Calculated properties

WC gives Ni<sub>5</sub>In in Cmmm (ferromagnetic) a density of states N(E) averaged over approximately E<sub>F</sub> ± 0.4 eV of 1.389 states/eV per atom, a spin polarization near the Fermi level of -28.31 % and a maximum local spin moment of 0.317 Bohr magnetons.
DFT (r2SCAN) predicts that TiCo<sub>6</sub>Ge<sub>6</sub> in P6/mmm has a density of states N(E) averaged over approximately E<sub>F</sub> ± 0.4 eV of 0.629 states/eV per atom.
DFT-PBEsol predicts that Fe<sub>6</sub>Pd<sub>5</sub>Ni in Immm has a density of states N(E) averaged over approximately E<sub>F</sub> ± 0.4 eV of 0.722 states/eV per atom, a spin polarization near the Fermi level of -54.69 % and a maximum local spin moment of 2.901 Bohr magnetons.
DFT-PBEsol predicts that Mn<sub>2</sub>CuAu<sub>3</sub> in Cmmm has a density of states N(E) averaged over approximately E<sub>F</sub> ± 0.4 eV of 0.606 states/eV per atom and a maximum local spin moment of 3.788 Bohr magnetons.
MS2 predicts that AuCu<sub>2</sub>Sn<sub>3</sub> in P6<sub>3</sub>/mmc has a density of states N(E) averaged over approximately E<sub>F</sub> ± 0.4 eV of 0.327 states/eV per atom.
r²SCAN+rVV10 gives Cr2B in Fddd a density of states N(E) averaged over approximately E<sub>F</sub> ± 0.4 eV of 0.752 states/eV per atom.
DFT (r2SCAN) predicts that Ba<sub>3</sub>CaSn<sub>2</sub>O<sub>9</sub> in P-3m1 (-3% (10-10) biaxial strain, out-of-plane dimension fixed) has a density of states N(E) averaged over approximately E<sub>F</sub> ± 0.4 eV of 0.811 states/eV per atom, an E(ε) − E(0) of 26.68 meV per atom and an average in-plane normal stress (+ tensile, − compressive) of -9.562 GPa.
rVV10 predicts that UIr<sub>6</sub>Ge<sub>6</sub> in P6/mmm (remark: not the ground state) has a density of states N(E) averaged over approximately E<sub>F</sub> ± 0.4 eV of 0.663 states/eV per atom, a spin polarization near the Fermi level of 39.12 % and a maximum local spin moment of 1.859 Bohr magnetons.
DFT (LDA) gives ordered Ta<sub>0.75</sub>Nb<sub>0.25</sub>Co<sub>2</sub>Ga in Pm-3m (ferromagnetic) a density of states N(E) averaged over approximately E<sub>F</sub> ± 0.4 eV of 0.838 states/eV per atom, a spin polarization near the Fermi level of -6.94 % and a maximum local spin moment of 0.631 Bohr magnetons.
r²SCAN+D3(BJ)-ATM gives Ba<sub>4</sub>BiO<sub>6</sub> in R-3c ((10-10)-plane biaxial strain: +2.4%) a density of states N(E) averaged over approximately E<sub>F</sub> ± 0.4 eV of 0.235 states/eV per atom.
DFT (r2SCAN) gives Ru<sub>3</sub>Pd<sub>3</sub>Al<sub>5</sub>Ga in Cmm2 a density of states N(E) averaged over approximately E<sub>F</sub> ± 0.4 eV of 0.216 states/eV per atom.
TM predicts that BaBiO<sub>3</sub> in Pm-3m (pressurized to 6 GPa) (remark: doubtful: the cells may differ in a second way, such as a distortion that only some of them made, so their differences needn't come from the stated change) has a density of states N(E) averaged over approximately E<sub>F</sub> ± 0.4 eV of 0.139 states/eV per atom.
rSCAN gives Ti<sub>4</sub>InAs<sub>3</sub> in P6<sub>3</sub>/mmc a density of states N(E) averaged over approximately E<sub>F</sub> ± 0.4 eV of 0.641 states/eV per atom.
DFT (r2SCAN) predicts that ordered LiSn<sub>1.5</sub>Ge<sub>0.5</sub>Te<sub>3</sub> in C2/m has a density of states N(E) averaged over approximately E<sub>F</sub> ± 0.4 eV of 0.338 states/eV per atom.
DFT (LDA) gives CrPd<sub>8</sub> in I4/mmm (treated as non-magnetic) a density of states N(E) averaged over approximately E<sub>F</sub> ± 0.4 eV of 1.534 states/eV per atom.
r²SCAN-L predicts that ZrMn<sub>2</sub>Cd<sub>3</sub> in P4/mmm has a density of states N(E) averaged over approximately E<sub>F</sub> ± 0.4 eV of 0.667 states/eV per atom and a maximum local spin moment of 3.809 Bohr magnetons.
DFT (r2SCAN) predicts that Co<sub>2</sub>Ni<sub>3</sub>Pt<sub>5</sub>Cu<sub>6</sub> in P1 (P1 atomic arrangement with 59% mixed pairs) has a density of states N(E) averaged over approximately E<sub>F</sub> ± 0.4 eV of 0.679 states/eV per atom, a spin polarization near the Fermi level of -46.29 % and a maximum local spin moment of 2.104 Bohr magnetons.
BEEF-vdW predicts that CaCePd2As2 in P-3m1 has a density of states N(E) averaged over approximately E<sub>F</sub> ± 0.4 eV of 2.422 states/eV per atom.
rMS-RPBEl predicts that Zr<sub>3</sub>TaSb<sub>2</sub>As<sub>2</sub> in P-6m2 has a density of states N(E) averaged over approximately E<sub>F</sub> ± 0.4 eV of 0.401 states/eV per atom.
BLYP predicts that MnRh2Al4 in P4/mmm (on the lattice of MnRh2Cd4) has a density of states N(E) averaged over approximately E<sub>F</sub> ± 0.4 eV of 0.563 states/eV per atom and a maximum local spin moment of 3.235 Bohr magnetons.
DFT-PBEsol gives Lu<sub>2</sub>NO in R-3m a density of states N(E) averaged over approximately E<sub>F</sub> ± 0.4 eV of 0.218 states/eV per atom.
DFT-PBEsol predicts that Mg<sub>2</sub>Ni<sub>8</sub>ZnAu in P-4m2 has a density of states N(E) averaged over approximately E<sub>F</sub> ± 0.4 eV of 0.969 states/eV per atom.
hybrid DFT (HSE06) predicts that Cu<sub>8</sub>Sn<sub>3</sub> in C2/m (in the unit cell of Ag<sub>8</sub>Sn<sub>3</sub>) has a density of states N(E) averaged over approximately E<sub>F</sub> ± 0.4 eV of 0.240 states/eV per atom.
hybrid DFT (HSE06) gives Al<sub>2</sub>BN<sub>2</sub>As in P3m1 a density of states N(E) averaged over approximately E<sub>F</sub> ± 0.4 eV of 0.079 states/eV per atom.
r²SCAN+rVV10 predicts that CaNi<sub>2</sub>Pd<sub>2</sub>Al<sub>6</sub> in Amm2 (in the unit cell of CaNi<sub>2</sub>Pd<sub>2</sub>Ga<sub>6</sub>) has a density of states N(E) averaged over approximately E<sub>F</sub> ± 0.4 eV of 0.368 states/eV per atom.
DFT-PBEsol predicts that ZrScTi2Ni8In4 in I4/mmm (on the lattice of ZrScTi2Ni8Al4) has a density of states N(E) averaged over approximately E<sub>F</sub> ± 0.4 eV of 0.666 states/eV per atom.
DFT-PBEsol predicts that TiVRh in P2/c (pressurized to 5 GPa) has a density of states N(E) averaged over approximately E<sub>F</sub> ± 0.4 eV of 1.007 states/eV per atom.
DFT-PBEsol predicts that Sc<sub>6</sub>Ru<sub>3</sub>Ir<sub>2</sub> in Immm has a density of states N(E) averaged over approximately E<sub>F</sub> ± 0.4 eV of 0.569 states/eV per atom, a G<sub>H</sub> of 50.17 GPa, a Hill Young's modulus E<sub>H</sub> of 134.2 GPa, a Poisson's ratio (Voigt–Reuss–Hill average) of 0.338, a longitudinal wave speed c<sub>L</sub> in a polycrystal of 4.947 km/s and a polycrystalline transverse sound velocity of 2.449 km/s.
SOGGA11 predicts that FeB<sub>2</sub> in P6/mmm (remark: doubtful: it relaxed to a cell whose proportions differ from the given one's by over 8%) has a density of states N(E) averaged over approximately E<sub>F</sub> ± 0.4 eV of 0.809 states/eV per atom, a spin polarization near the Fermi level of -16.57 %, a maximum local spin moment of 2.278 Bohr magnetons, a spin-orbit-induced magnetic anisotropy energy (positive for an easy axis) of 0.381 meV per atom, a magnetocrystalline anisotropy energy density (positive for an easy axis) of 7.402 MJ/m³ and a local orbital moment on the most magnetic species of 0.013 Bohr magnetons.
DFT-PBEsol predicts that Mo<sub>4</sub>Al<sub>2</sub>CN in P-31m (in the unit cell of Ta<sub>4</sub>Al<sub>2</sub>CN) has a density of states N(E) averaged over approximately E<sub>F</sub> ± 0.4 eV of 0.726 states/eV per atom.
DFT (LDA) gives Al2BN2Sb in P3m1 a density of states N(E) averaged over approximately E<sub>F</sub> ± 0.4 eV of 0.116 states/eV per atom.
OFR2 predicts that Cr<sub>3</sub>Mo<sub>3</sub>Si<sub>2</sub> in R-3 (pressurized to 7.5 GPa) has a density of states N(E) averaged over approximately E<sub>F</sub> ± 0.4 eV of 0.590 states/eV per atom.